Calculated properties

| compound | symmetry | system | method | remark | result |
|---|---|---|---|---|---|
| ferroelectric orthorhombic HfO2 | - | La–F complex (La_Hf–F_O), q = +1, S = 1/2, 3-fold coordinated O site with a mean Hf–O distance of 2.10 Å, approximate C1 symmetry | PBEsol on HSE06 geometries | a lower, rearranged state exists; the electron may be partly the host's own | net spin on all the F atoms 0.00 electrons; net spin on all the Hf atoms -0.01 electrons; net spin on all the La atoms 0.04 electrons; net spin on all the O atoms 0.98 electrons |
| HfZrO4 | #7 | Ga–F complex (Ga_Hf–F_O), polar orthorhombic phase, alternating Hf/Zr (001) layers, charge state +1, S = 1/2, O site coordinated by 2 Hf and 1 Zr (average distance 2.11 Å), approximately C1 symmetry | PBEsol on HSE06 geometries | a lower, rearranged state exists | net spin on all the F atoms 0.00 electrons; net spin on all the Ga atoms -0.01 electrons; net spin on all the Hf atoms -0.01 electrons; net spin on all the O atoms 1.03 electrons; net spin on all the Zr atoms -0.02 electrons |